MnFePtNi (Cmmm) (at 1.5 GPa) was studied in GGA-PBE, where its density of states within about 0.2 eV of the Fermi level equals 0.808 states/eV per atom, its spin polarisation near the Fermi level equals 20.17 % and its largest spin moment on one atom equals 2.685 μB. rhombohedral TiBiO3 (R3m) (at p = 2.5 GPa) was studied in r²SCAN, where its density of states within about 0.2 eV of the Fermi level equals 0.568 states/eV per atom. Within r²SCAN, WRhCd2 (Fm-3m) is found to have a density of states within about 0.2 eV of the Fermi level of 1.985 states/eV per atom and a mean Fermi velocity of 1.497 10⁵ m/s. ZrNiGe2 (Pmn21) was studied in GGA-PBEsol, where its density of states within about 0.2 eV of the Fermi level equals 0.391 states/eV per atom. Mo2AlC MAX phase (P63/mmc) (at 3 GPa) was studied in r²SCAN, where its density of states within about 0.2 eV of the Fermi level equals 0.445 states/eV per atom. GeSn2 (P-3m1) (at 3 GPa) was studied in PW91, where its density of states within about 0.2 eV of the Fermi level equals 0.080 states/eV per atom. Within GGA-PBE, Ti2AlRuO6 (R3) (remark: doubtful: the average over energy may be far from the value at the Fermi level itself, and can even change the other way) is found to have a density of states within about 0.2 eV of the Fermi level of 0.440 states/eV per atom. Within PBE+D3(BJ), trigonal VWS3Se (P3m1) (uniaxially strained by +3% along [11-20], zero transverse strain) is found to have a density of states within about 0.2 eV of the Fermi level of 0.241 states/eV per atom, a spin polarisation near the Fermi level of -39.61 %, a largest spin moment on one atom of 0.679 μB, an energy relative to the unstrained cell of 9.492 meV/atom and a uniaxial stress, positive in tension of 5.526 GPa. Within GGA-PBE, hexagonal BiIn (P6_3mc) (remark: doubtful) is found to have a density of states within about 0.2 eV of the Fermi level of 0.057 states/eV per atom. Within GGA-PBEsol, SnMoS2Te2 (P3m1) is found to have a density of states within about 0.2 eV of the Fermi level of 0.571 states/eV per atom. Within BLYP, NiCu5Al2 (R-3m) (on the lattice of AgCu5Al2) is found to have a density of states within about 0.2 eV of the Fermi level of 0.373 states/eV per atom. L12 Ni3Si (keeping the Ni3Ge lattice) was studied in LDA (remark: doubtful), where its density of states within about 0.2 eV of the Fermi level equals 0.464 states/eV per atom. Within GGA-PBEsol, orthorhombic NbTaP2 (Pmm2) (ε_biax = -2% in the (001) plane) (remark: doubtful) is found to have a density of states within about 0.2 eV of the Fermi level of 0.114 states/eV per atom. FePdB2 (Pmc21) (on the lattice of FeCoB2) was studied in GGA-PBE (remark: doubtful), where its density of states within about 0.2 eV of the Fermi level equals 0.244 states/eV per atom. rhombohedral GeSiCSn (R3m) (shear strain of +4.5% between the [1-100] and [11-20] directions) was studied in GGA-PBE, where its density of states within about 0.2 eV of the Fermi level equals 0.044 states/eV per atom, its energy relative to the unstrained cell equals 8.287 meV/atom and its shear stress equals 3.019 GPa. orthorhombic NbZrSi2 (Immm) was studied in optB88-vdW, where its density of states within about 0.2 eV of the Fermi level equals 0.452 states/eV per atom and its mean Fermi velocity equals 6.056 10⁵ m/s. Within LDA, hexagonal Pd6TlBBi (P-6) is found to have a density of states within about 0.2 eV of the Fermi level of 0.365 states/eV per atom. Within GGA-PBE, Cu3Au-type ZnPt3 (remark: doubtful) is found to have a density of states within about 0.2 eV of the Fermi level of 0.836 states/eV per atom. Within GGA-PBE, cubic AgIr2Ta (Fm-3m) (remark: doubtful) is found to have a density of states within about 0.2 eV of the Fermi level of 0.228 states/eV per atom. Within r²SCAN, Sr2ZrRuO6 (I4/m) (-3% biaxial strain in the (001) plane) (remark: doubtful: the average over energy may be far from the value at the Fermi level itself, and can even change the other way) is found to have a density of states within about 0.2 eV of the Fermi level of 0.276 states/eV per atom. Within revPBE+D3(BJ), orthorhombic GaIn2N2As (Imm2) is found to have a density of states within about 0.2 eV of the Fermi level of 0.159 states/eV per atom. Within WC, K2TeBrF6 (Fm-3m) is found to have a density of states within about 0.2 eV of the Fermi level of 0.382 states/eV per atom. Within optB88-vdW, orthorhombic CuNiIr (Fmm2) is found to have a density of states within about 0.2 eV of the Fermi level of 1.351 states/eV per atom, a mean Fermi velocity of 2.728 10⁵ m/s, a spin polarisation near the Fermi level of -18.55 % and a largest spin moment on one atom of 0.434 μB. Within GGA-PBE, WC-type NbN (at p = 10 GPa) is found to have a density of states within about 0.2 eV of the Fermi level of 0.114 states/eV per atom. Ru3Co2Al5 (P2/m) was studied in PW91, where its density of states within about 0.2 eV of the Fermi level equals 0.634 states/eV per atom. Within SCAN, LaY (P-6m2) (+3.6% biaxial strain in the (0001) plane, other dimensions held) is found to have a density of states within about 0.2 eV of the Fermi level of 1.969 states/eV per atom, a mean Fermi velocity of 2.694 10⁵ m/s and a mean in-plane stress, positive in tension of 2.269 GPa. Ir was studied in PW91, where its density of states within about 0.2 eV of the Fermi level equals 0.948 states/eV per atom, its mean Fermi velocity equals 7.722 10⁵ m/s, its shear modulus (Hill average) equals 218.8 GPa, its Young's modulus (Hill average) equals 542.2 GPa, its elastic constant C11 equals 580.1 GPa and its elastic constant C12 equals 229.7 GPa. In experiments on it, the shear modulus is 214 GPa, the Young's modulus is 524 GPa (annealed), the C11 is 580 GPa (single crystal, 300 K) and the C12 is 249 GPa (fcc). Fe3Co2Ni (Cmmm) (-1.5% uniaxial strain along [100]) was studied in GGA-PBEsol, where its density of states within about 0.2 eV of the Fermi level equals 0.934 states/eV per atom, its spin polarisation near the Fermi level equals -65.27 %, its largest spin moment on one atom equals 2.643 μB, its energy relative to the unstrained cell equals 0.814 meV/atom and its uniaxial stress, positive in tension equals -1.545 GPa. Within optB86b-vdW, Ti2CS MAX phase is found to have a density of states within about 0.2 eV of the Fermi level of 0.255 states/eV per atom. A sheet of HfSeTe (+1% biaxial strain in its plane) was studied in GGA-PBEsol, where its density of states within about 0.2 eV of the Fermi level equals 0.207 states/eV per atom, its energy relative to the unstrained cell equals 1.023 meV/atom and its mean in-plane stress, positive in tension equals 0.592 N/m. orthorhombic SbBN2 (Pmmn) (keeping the AlBN2 lattice) was studied in LDA, where its density of states within about 0.2 eV of the Fermi level equals 0.137 states/eV per atom. Within GGA-PBE, tetragonal PtHgP (P4/nmm) (at p = 1.5 GPa) is found to have a density of states within about 0.2 eV of the Fermi level of 0.469 states/eV per atom.